Calculated properties

| Formula | Space group | Functional | Total magnetic moment per atom [μB/atom] |
|---|---|---|---|
| ScSeI | #59 | vdW-DF-cx | 0.00 |
| CdHgI4 | #115 | rev-vdW-DF2 | 0.00 |
| MoTa2H2 | #12 | DFT (PBEsol) | 0.00 |
| Cd2CaN2 | #164 | DFT (r2SCAN) | 0.00 |